{"compound": "orthorhombic Ta2LiSbO8", "space_group": "Cmmm", "method": "r2SCAN meta-GGA", "a-axis hole effective mass [mₑ]": 1.8, "c-axis hole mass mh,c [mₑ]": 1.9, "hole effective mass along [010] [mₑ]": 2.0}
{"compound": "monoclinic Yb2Na2B2TeO10", "space_group": "P2_1/c", "method": "r2SCAN meta-GGA", "valence-band hole effective mass at an angle of 6° to c [mₑ]": 30}
{"compound": "triclinic C9H12CuN4O4", "space_group": "P-1", "method": "r2SCAN+rVV10", "mh* at 8° from [01−1] [mₑ]": 26}
{"compound": "monoclinic Bi2ErTl3S6", "space_group": "C2/m", "method": "r2SCAN+rVV10", "m* of holes at 7° from the normal to (001) [mₑ]": 0.57, "hole eff. mass (7° from a) [mₑ]": 0.98, "hole effective mass along [010] [mₑ]": 1.1}
{"compound": "trigonal RuNiAgF6", "space_group": "P-31c", "method": "r2SCAN+U", "ab-plane hole mass [mₑ]": 11, "c-axis hole mass mh,c [mₑ]": 11}
{"compound": "orthorhombic H3PO3", "space_group": "Pna2_1", "method": "r2SCAN+rVV10", "c-axis hole mass mh,c [mₑ]": 7.0, "a-axis hole effective mass [mₑ]": 8.3, "hole effective mass along [010] [mₑ]": 12}
{"compound": "rhombohedral ErLiSeS", "space_group": "R3m", "method": "r2SCAN meta-GGA", "ab-plane hole mass [mₑ]": 0.96, "c-axis hole mass mh,c [mₑ]": 1.0}
{"compound": "monoclinic ordered Hf0.5Ti0.5NiSn", "space_group": "Pm", "method": "r2SCAN meta-GGA", "hole eff. mass (19° from a) [mₑ]": 0.99, "hole effective mass along [010] [mₑ]": 1.0, "m* of holes at 19° from the normal to (001) [mₑ]": 1.1}
{"compound": "triclinic CH6N6O5", "space_group": "P-1", "method": "r2SCAN+rVV10", "m* of holes at 14° from the normal to (100) [mₑ]": 8.5, "mh* at 26° from [11−1] [mₑ]": 15, "valence-band hole effective mass at an angle of 5° to c [mₑ]": 23}
{"compound": "monoclinic VBa2Br6", "space_group": "P2_1/c", "method": "r2SCAN+U+rVV10", "hole effective mass along [010] [mₑ]": 41}
{"compound": "tetragonal SnMnO4", "space_group": "I4_1md", "method": "r2SCAN+U", "ab-plane hole mass [mₑ]": 1.6, "c-axis hole mass mh,c [mₑ]": 1.9}
{"compound": "monoclinic Na3NpO6", "space_group": "P2_1/c", "method": "r2SCAN meta-GGA", "a-axis hole effective mass [mₑ]": 1.2, "effective hole mass along the ab-plane normal [mₑ]": 13, "hole effective mass along [010] [mₑ]": 14}